Simulation summary

CrN₂ (chromium dinitride) [P6̄m2, hexagonal] / r²SCAN (remark: signs depend on the cell's orientation) / electro-optic tensor element r22 0.57 pm/V
Zn₃InAlSe₆ [R3, rhombohedral] / r²SCAN and r²SCAN+rVV10 (remark: signs depend on the cell's orientation) / electro-optic tensor element r33 -3.03 pm/V / electro-optic tensor element r13 1.40 pm/V / electro-optic tensor element r51 1.31 pm/V / electro-optic tensor element r22 0.34 pm/V / electro-optic tensor element r41 0.18 pm/V / electro-optic tensor element r11 0.01 pm/V
ferroelectric tin thiohypodiphosphate / r²SCAN (remark: signs depend on the cell's orientation) / electro-optic tensor element r11 -3.70 pm/V / electro-optic tensor element r13 3.61 pm/V / electro-optic tensor element r53 2.82 pm/V / electro-optic tensor element r23 -0.24 pm/V
CaPdSeO₆ [P312, trigonal] / r²SCAN (remark: signs depend on the cell's orientation) / electro-optic tensor element r22 -1.86 pm/V / electro-optic tensor element r41 -0.13 pm/V
WS₂ (tungsten disulfide) [P6̄m2, hexagonal] / r²SCAN and r²SCAN+rVV10 (remark: signs depend on the cell's orientation) / electro-optic tensor element r22 -0.17 pm/V
iodargyrite (silver iodide) / r²SCAN and r²SCAN+rVV10 (remark: signs depend on the cell's orientation) / electro-optic tensor element r33 -4.05 pm/V / electro-optic tensor element r13 2.28 pm/V / electro-optic tensor element r51 2.08 pm/V
MgZn7Se8 [F-43m] / r²SCAN (remark: signs depend on the cell's orientation) / electro-optic tensor element r41 -2.28 pm/V
HfSnO₄ [I4̄m2, tetragonal] / r²SCAN (remark: signs depend on the cell's orientation) / electro-optic tensor element r51 2.25 pm/V / electro-optic tensor element r13 1.32 pm/V
BaB₄O₇ (barium tetraborate) [Pmn2₁, orthorhombic] / r²SCAN (remark: signs depend on the cell's orientation) / electro-optic tensor element r13 -0.73 pm/V / electro-optic tensor element r51 -0.50 pm/V / electro-optic tensor element r33 0.44 pm/V / electro-optic tensor element r23 -0.29 pm/V / electro-optic tensor element r42 -0.26 pm/V
CdZnSe2 [Pmn21] / r²SCAN and r²SCAN+rVV10 (remark: signs depend on the cell's orientation) / electro-optic tensor element r33 3.14 pm/V / electro-optic tensor element r13 -1.55 pm/V / electro-optic tensor element r23 -1.47 pm/V / electro-optic tensor element r51 -1.44 pm/V / electro-optic tensor element r42 -1.35 pm/V
P2Te2O9 [Cc] / r²SCAN (remark: signs depend on the cell's orientation) / electro-optic tensor element r53 0.28 pm/V / electro-optic tensor element r11 0.18 pm/V / electro-optic tensor element r42 0.12 pm/V / electro-optic tensor element r13 -0.07 pm/V
InGa3O6 [Cm] / r²SCAN (remark: signs depend on the cell's orientation) / electro-optic tensor element r31 -4.77 pm/V / electro-optic tensor element r21 -3.29 pm/V / electro-optic tensor element r51 2.30 pm/V / electro-optic tensor element r33 1.91 pm/V / electro-optic tensor element r13 1.79 pm/V / electro-optic tensor element r11 -1.73 pm/V
LuP3O9 [Cc] / r²SCAN (remark: signs depend on the cell's orientation) / electro-optic tensor element r42 -0.81 pm/V / electro-optic tensor element r23 -0.77 pm/V / electro-optic tensor element r33 0.35 pm/V / electro-optic tensor element r11 -0.34 pm/V / electro-optic tensor element r13 0.32 pm/V / electro-optic tensor element r21 -0.18 pm/V
LiBa4CuO4(CO3)2 [I-42m] / r²SCAN (remark: signs depend on the cell's orientation) / electro-optic tensor element r41 -3.78 pm/V / electro-optic tensor element r63 -1.28 pm/V
Mg₂TeS [P3m1, trigonal] / r²SCAN and r²SCAN+rVV10 (remark: signs depend on the cell's orientation) / electro-optic tensor element r33 -2.22 pm/V / electro-optic tensor element r13 -0.30 pm/V / electro-optic tensor element r22 0.21 pm/V / electro-optic tensor element r51 0.04 pm/V
Ca₂Bi₁₀O₁₇ [P1, triclinic] / r²SCAN and r²SCAN+rVV10 (remark: signs depend on the cell's orientation) / electro-optic tensor element r33 0.63 pm/V / electro-optic tensor element r21 0.62 pm/V / electro-optic tensor element r13 0.61 pm/V / electro-optic tensor element r41 0.58 pm/V / electro-optic tensor element r23 0.58 pm/V / electro-optic tensor element r12 0.56 pm/V
SrTeSe₂ [Pmn2₁, orthorhombic] / r²SCAN and r²SCAN+rVV10 (remark: signs depend on the cell's orientation) / electro-optic tensor element r33 -35.3 pm/V / electro-optic tensor element r13 -29.9 pm/V / electro-optic tensor element r51 -21.6 pm/V / electro-optic tensor element r23 9.03 pm/V / electro-optic tensor element r42 -1.64 pm/V
BaZn(BO₃)F [P6̄, hexagonal] / r²SCAN (remark: signs depend on the cell's orientation) / electro-optic tensor element r11 -1.68 pm/V / electro-optic tensor element r22 -1.04 pm/V
SiTe [Cmc21] / r²SCAN and r²SCAN+rVV10 (remark: signs depend on the cell's orientation) / electro-optic tensor element r33 28.6 pm/V / electro-optic tensor element r23 8.98 pm/V / electro-optic tensor element r42 4.56 pm/V / electro-optic tensor element r51 1.25 pm/V / electro-optic tensor element r13 0.38 pm/V
AgZn2InTe4 [I-42m] / r²SCAN and r²SCAN+rVV10 (remark: signs depend on the cell's orientation) / electro-optic tensor element r63 -5.33 pm/V / electro-optic tensor element r41 -5.30 pm/V
Zr₃Pd₄Bi₄ [I4̄2m, tetragonal] / r²SCAN (remark: signs depend on the cell's orientation) / electro-optic tensor element r41 3.67 pm/V / electro-optic tensor element r63 3.46 pm/V
KMgP₃O₉ [P6̄c2, hexagonal] / r²SCAN (remark: signs depend on the cell's orientation) / electro-optic tensor element r22 0.19 pm/V
Li₂CaGeO₄ (lithium calcium germanate) [I4̄2m, tetragonal] / r²SCAN (remark: signs depend on the cell's orientation) / electro-optic tensor element r63 1.25 pm/V / electro-optic tensor element r41 0.51 pm/V
Ca₄As₂S [I4̄2d, tetragonal] / r²SCAN (remark: signs depend on the cell's orientation) / electro-optic tensor element r63 -1.19 pm/V / electro-optic tensor element r41 -1.19 pm/V
Mg₂InVN₄ [Pmn2₁, orthorhombic] / r²SCAN (remark: signs depend on the cell's orientation) / electro-optic tensor element r51 -1.41 pm/V / electro-optic tensor element r23 -1.12 pm/V / electro-optic tensor element r13 -1.11 pm/V / electro-optic tensor element r33 1.10 pm/V / electro-optic tensor element r42 -1.03 pm/V
BaAg₂SnS₄ [I222, orthorhombic] / r²SCAN (remark: signs depend on the cell's orientation) / electro-optic tensor element r41 5.21 pm/V / electro-optic tensor element r52 4.34 pm/V / electro-optic tensor element r63 2.60 pm/V
Mg3B7O13F [R3c] / r²SCAN (remark: signs depend on the cell's orientation) / electro-optic tensor element r33 1.19 pm/V / electro-optic tensor element r51 -0.15 pm/V / electro-optic tensor element r22 0.10 pm/V / electro-optic tensor element r13 0.04 pm/V
Cu2CdSiSe2S2 [Fmm2] / r²SCAN (remark: signs depend on the cell's orientation) / electro-optic tensor element r42 -2.49 pm/V / electro-optic tensor element r23 -2.14 pm/V / electro-optic tensor element r51 1.18 pm/V / electro-optic tensor element r33 -0.96 pm/V / electro-optic tensor element r13 0.78 pm/V
GeF₂ (germanium difluoride) [P2₁2₁2₁, orthorhombic] / r²SCAN and r²SCAN+rVV10 (remark: signs depend on the cell's orientation) / electro-optic tensor element r63 6.64 pm/V / electro-optic tensor element r52 3.06 pm/V / electro-optic tensor element r41 2.25 pm/V
W₂MoSe₄S₂ [P3m1, trigonal] / r²SCAN and r²SCAN+rVV10 (remark: signs depend on the cell's orientation) / electro-optic tensor element r33 0.87 pm/V / electro-optic tensor element r22 0.15 pm/V / electro-optic tensor element r51 -0.13 pm/V / electro-optic tensor element r13 -0.04 pm/V
BaSrY₄O₈ [Pmc2₁, orthorhombic] / r²SCAN (remark: signs depend on the cell's orientation) / electro-optic tensor element r33 0.59 pm/V / electro-optic tensor element r23 -0.33 pm/V / electro-optic tensor element r13 0.11 pm/V / electro-optic tensor element r51 0.07 pm/V / electro-optic tensor element r42 -0.02 pm/V
ZnIn₄P₄S [R3m, rhombohedral] / r²SCAN and r²SCAN+rVV10 (remark: signs depend on the cell's orientation) / electro-optic tensor element r33 -3.14 pm/V / electro-optic tensor element r22 2.03 pm/V / electro-optic tensor element r51 1.29 pm/V / electro-optic tensor element r13 1.10 pm/V